* BaCuH₃ in Cmc2₁: r²SCAN avg. Bader vol. (Ba) 27.2 Å3, avg. Bader vol. (Cu) 16.1 Å3, avg. Bader vol. (H) 9.2 Å3